## Cd2 Mg1 Se3 [Imm2]
r²SCAN+rVV10 results
ρ_calc: 4.88 g/cm3
E_compound − E_competing phases: 8 meV atom⁻¹
energy of cohesion: 3.06 eV per atom

## Cd1 In4 Sb4 Se1 [R3m]
Boltzmann equation in r²SCAN results
remark: without scattering by electrons
max/min LTC anisotropy at 300 K (DFT-r2SCAN + BTE): 1.09
r2SCAN phonon thermal conductivity κph in the direction of poorest heat conduction at 300 K: 6.09 W/m-K
average lattice thermal conductivity at 300 K from the Boltzmann transport equation with r2SCAN: 6.45 W/m-K

## In3 Se4 [R-3m]
r²SCAN, for the best-conducting or the mean polarisation results
remark: above a zero of ε1 at 1.21 eV that is too damped to count
first plasmon energy Ep (best-conducting or mean polarisation): 15.42 eV

## Cu1 Ga2 Li1 Te4 [I-4]
DFT-HSE06 results
computed minimum direct band gap: 1.83 eV